First-principles data

Formula; Space group; Case; Functional; Remark; Result
Mn-Ir compound MnIr4; I4/m, no. 87; double counting: following, kelvin: 600; r2SCAN+DMFT at 600 K, paramagnetic; -; "paramagnet's gap by DMFT 0.0 eV; largest instantaneous local moment along one axis by DMFT 3.23 μB"
MoF3; R-3c; -; r2SCAN+U; -; bulk modulus 26 GPa
Nb-Co-Ga compound Nb2Co3Ga; P63/mmc, no. 194; (10-10) facet; DFT-r2SCAN; -; surface energy 2.54 J/m²
inverse spinel Li2NiF4; P4122, no. 91; -; r2SCAN+U; the magnetic order is undecided; "largest atomic moment 1.74 μB; magnetisation 0.33 T; lead of parallel spins over the best other order -0.2 meV per magnetic atom"
potassium lead oxide (K2Pb2O3); I213, no. 199; -; derived from G₀W₀@HSE06; -; widening of HSE06's gap by G0W0 0.88 eV
Ni3In2S2; R-3m; -; DFT-r2SCAN; -; magnetic moment 0.00 μB per atom
Ca2H3I; P-3m1, no. 164; -; r2SCAN+rVV10; -; formation energy -0.97 eV per atom
alpha-Cu(IO3)2; -; -; r2SCAN+U; -; "shear modulus 21 GPa; Young's modulus 52 GPa"